Crystal & Space group & System & Method & Remark & Energy of formation [eV] \\
\hline
KNa$_2$ScI$_6$ & No. 146 & neutral Na-site vacancy (site 1 of 2), 30-atom host supercell, chemical potentials taken from the elemental phases & LDA & doubtful: it includes the strain energy of another functional's geometry & 3.5 \\
TiCrC & No. 160 & neutral C-site vacancy, 36-atom host supercell, chemical potentials taken from the elemental phases & MACE-MPA-0 (machine-learned potential) & - & 1.8 \\
Hf2RuGe2 & P4/mbm & neutral Ru vacancy, 30-atom cell, from the pure elements & rev-vdW-DF2 & doubtful: it includes the strain energy of another functional's geometry & 2.0 \\
HfTiS$_2$Se$_2$ & No. 12 & neutral Ti-on-Hf antisite, 36-atom host supercell, chemical potentials taken from the elemental phases & r²SCAN-L & doubtful: it includes the strain energy of another functional's geometry & 0.8 \\